First-principles data

WC run on Mo3SeS5, sheet (remark: doubtful: it includes the strain energy of another functional's geometry) finished: mixing energy relative to isostructural MoSe₂ and MoS₂ sheets = -0.284 meV/atom